With r2SCAN with semicore states, we obtain for an O atom (bonded to 1 Ga and 3 Zn at 1.88 to 2.23 Å) in amorphous In-Ga-Zn oxide (In:Ga:Zn = 1:3:2) (defect-free, quenched sample 6) (remark: such values missed their lab check; a learned potential made the glass) a ¹⁷O quadrupole coupling C_Q (eQV_zz/h) of 3.65 MHz. With r2SCAN with semicore states, we obtain for an O atom (bonded to 3 Ga at 1.86 to 1.88 Å) (the highest in coupling of 3 such) in amorphous Ga-Zn mixed oxide with a molar Ga-to-Zn ratio of 2:1 (defect-free, melt-quenched sample 8) (remark: such values missed their lab check; a learned potential made the glass) a ¹⁷O quadrupole coupling C_Q (eQV_zz/h) of 5.98 MHz. With LAK on r2SCAN geometries, we obtain for an O atom (bonded to 3 In and 1 Ga; 3.39 Å from the defect) at an O vacancy holding one H (charge -1; as H on metal; the missing O was bonded to 2 In and 2 Ga; nearest metals Ga at 1.6 Å, In at 2.1 Å, Ga at 2.2 Å, In at 2.8 Å and Zn at 3.4 Å) in amorphous multicomponent oxide with In, Ga and Zn cations in a mole ratio of 3:2:1 (remark: such values missed their lab check; a learned potential made the glass; it may ionize in a larger cell; metals trap two of the electrons, and in HSE06 such forms are almost never as stable as charge +1) a ¹⁷O quadrupole coupling C_Q (eQV_zz/h) of 2.02 MHz. With LAK on r2SCAN geometries, we obtain for an O atom (bonded to 3 Ga; 2.67 Å from the defect) at an O vacancy (charge +2; the missing O was bonded to 1 In and 2 Ga; nearest metals In at 1.9 Å, Ga at 2.0 Å, Ga at 2.6 Å, Ga at 2.7 Å and In at 3.3 Å) in amorphous In-Ga oxide (In:Ga = 1:5) (remark: such values missed their lab check; a learned potential made the glass; includes a lasting rearrangement of the glass) a ¹⁷O quadrupole coupling C_Q (eQV_zz/h) of 5.35 MHz. With r2SCAN meta-GGA, we obtain for an O atom (bonded to 3 Ga; 3.99 Å from the defect) at an O vacancy (charge +2; the missing O was bonded to 1 In, 1 Ga and 1 Zn; nearest metals Zn at 2.2 Å, In at 2.4 Å, Ga at 2.7 Å, Ga at 3.2 Å and Ga at 3.8 Å) in amorphous multicomponent oxide with In, Ga and Zn cations in a mole ratio of 1:4:1 (remark: such values missed their lab check; a learned potential made the glass) a ¹⁷O quadrupole coupling C_Q (eQV_zz/h) of 4.78 MHz and an asymmetry parameter of the nuclear quadrupole interaction of 0.45. Calculations on an O atom (bonded to 4 In at 2.12 to 2.24 Å) in amorphous In-Zn mixed oxide with a molar In-to-Zn ratio of 5:1 (defect-free, melt-quenched sample 6) with LAK on r2SCAN geometries (remark: such values missed their lab check; a learned potential made the glass) yield a ¹⁷O quadrupole coupling C_Q (eQV_zz/h) of -2.02 MHz. With r2SCAN meta-GGA, we obtain for an O atom (bonded to 1 In and 3 Zn; 2.82 Å from the defect) at an O vacancy (charge +2; the missing O was bonded to 2 In and 2 Zn; nearest metals Zn at 2.2 Å, Zn at 2.7 Å, In at 2.8 Å, In at 3.0 Å and Zn at 3.1 Å) in amorphous In-Zn mixed oxide with a molar In-to-Zn ratio of 1:2 (remark: such values missed their lab check; a learned potential made the glass; the sign means little, as η is near 1) a ¹⁷O quadrupole coupling C_Q (eQV_zz/h) of -2.34 MHz and an asymmetry parameter of the nuclear quadrupole interaction of 0.95. With HSE06 on r2SCAN geometries, we obtain for an O atom (bonded to 3 In and 1 Zn; 2.80 Å from the defect) at an O vacancy with one H 3.7 Å away (charge -1; as H on metal; the missing O was bonded to 1 In and 2 Zn; the metals nearest to the vacant site are Zn at 1.7 Å, In at 1.8 Å, Zn at 1.8 Å, Zn at 3.0 Å and In at 3.4 Å) in amorphous In-Zn oxide (In:Zn = 2:1) (remark: such values missed their lab check; a learned potential made the glass; it may ionize in a larger cell; metals trap two of the electrons, and in HSE06 such forms are almost never as stable as charge +1) a ¹⁷O quadrupole coupling C_Q (eQV_zz/h) of -2.50 MHz. With LAK on r2SCAN geometries, we obtain for an O atom (bonded to 4 Zn at 1.90 to 2.18 Å) in amorphous Ga-Zn mixed oxide with a molar Ga-to-Zn ratio of 1:1 (defect-free, melt-quenched sample 8) (remark: such values missed their lab check; a learned potential made the glass) a ¹⁷O quadrupole coupling C_Q (eQV_zz/h) of 2.86 MHz. With HSE06 on r2SCAN geometries, we obtain for an O atom (bonded to 2 In and 1 Zn; 2.81 Å from the defect) at an O vacancy with one H 2.8 Å away (charge -1; as H on metal; the missing O was bonded to 3 In; the metals nearest to the vacant site are In at 1.9 Å, In at 2.0 Å, In at 2.5 Å, In at 3.1 Å and In at 3.2 Å) in amorphous multicomponent oxide with In, Ga and Zn cations in a mole ratio of 4:2:3 (remark: such values missed their lab check; a learned potential made the glass; metals trap two of the electrons, and in HSE06 such forms are almost never as stable as charge +1) a ¹⁷O quadrupole coupling C_Q (eQV_zz/h) of 5.43 MHz. Calculations on an O atom (bonded to 3 In and 1 Ga; 2.55 Å from the defect) at interstitial H (charge -1; as H on metal; nearest metals Ga at 1.6 Å, Ga at 2.9 Å, In at 2.9 Å, In at 3.0 Å and Ga at 3.2 Å) in amorphous In-Ga mixed oxide with a molar In-to-Ga ratio of 3:1 with r2SCAN meta-GGA (remark: such values missed their lab check; a learned potential made the glass; usually not the lowest form at this charge) yield a ¹⁷O quadrupole coupling C_Q (eQV_zz/h) of 1.48 MHz and an asymmetry parameter of the nuclear quadrupole interaction of 0.65. Calculations on an O atom (neighbours Ga at 1.90 Å (which has 5 O), In at 2.12 Å (5 O), In at 2.14 Å (5 O); 2.47 Å from the defect) at interstitial H (charge -1; as H on metal; nearest metals Ga at 1.6 Å, In at 2.1 Å, Ga at 2.8 Å, Ga at 2.8 Å and Ga at 2.8 Å) in amorphous In-Ga mixed oxide with a molar In-to-Ga ratio of 1:2 with LAK on r2SCAN geometries (remark: such values missed their lab check; a learned potential made the glass; usually not the lowest form at this charge) yield a ¹⁷O quadrupole coupling C_Q (eQV_zz/h) of 2.92 MHz and an asymmetry parameter of the nuclear quadrupole interaction of 0.26. With HSE06 on r2SCAN geometries, we obtain for an O atom (bonded to 1 Ga and 3 Zn; 2.78 Å from the defect) at an O vacancy holding two H (charge 0; as two H on metals; the missing O was bonded to 1 Ga and 3 Zn; nearest metals Ga at 1.8 Å, Zn at 2.1 Å, Zn at 2.2 Å, Zn at 3.1 Å and Zn at 3.2 Å) in amorphous Ga-Zn mixed oxide with a molar Ga-to-Zn ratio of 1:2 (remark: such values missed their lab check; a learned potential made the glass; includes a lasting rearrangement of the glass) a ¹⁷O quadrupole coupling C_Q (eQV_zz/h) of 3.29 MHz. With HSE06 on r2SCAN geometries, we obtain for an O atom (bonded to 1 Ga and 3 Zn; 2.60 Å from the defect) at an O vacancy holding one H (charge +1; as H on metal; the missing O was bonded to 1 Ga and 3 Zn; nearest metals Zn at 1.9 Å, Ga at 2.0 Å, Zn at 2.0 Å, Zn at 2.4 Å and Zn at 3.1 Å) in amorphous Ga-Zn mixed oxide with a molar Ga-to-Zn ratio of 1:5 (remark: such values missed their lab check; a learned potential made the glass) a ¹⁷O quadrupole coupling C_Q (eQV_zz/h) of 3.44 MHz. Calculations on an O atom (bonded to 1 In and 2 Ga; 3.69 Å from the defect) at an O vacancy (charge 0; the missing O was bonded to 1 In, 1 Ga and 1 Zn; nearest metals In at 1.3 Å, Ga at 1.7 Å, Zn at 3.2 Å, In at 3.4 Å and Zn at 3.5 Å) in amorphous multicomponent oxide with In, Ga and Zn cations in a mole ratio of 1:2:1 with r2SCAN meta-GGA (remark: such values missed their lab check; a learned potential made the glass; includes a lasting rearrangement of the glass) yield a ¹⁷O quadrupole coupling C_Q (eQV_zz/h) of 4.96 MHz and an asymmetry parameter of the nuclear quadrupole interaction of 0.83. Calculations on an O atom (of a hydroxyl; neighbours In at 2.28 Å (which has 7 O), In at 2.35 Å (6 O), In at 2.58 Å (4 O); H at 0.967 Å; 0.97 Å from the defect) at interstitial H (charge -1; as a hydroxyl; nearest metals In at 2.6 Å, In at 2.7 Å, In at 2.7 Å, In at 2.9 Å and In at 2.9 Å) in amorphous form of In2O3 with LAK on r2SCAN geometries (remark: such values missed their lab check; a learned potential made the glass; metals trap two of the electrons, and in HSE06 such forms are almost never as stable as charge +1; includes a lasting rearrangement of the glass) yield a ¹⁷O quadrupole coupling C_Q (eQV_zz/h) of -7.12 MHz and an asymmetry parameter of the nuclear quadrupole interaction of 0.40.